wurtzite beryllia, Na dopant on a Be site / DD-RSH-CAM / distance from the Na atom to its nearest neighbour, O (charge -1): 1.98 Å / displacement of the Na atom from the lattice site (charge -1): 0.03 Å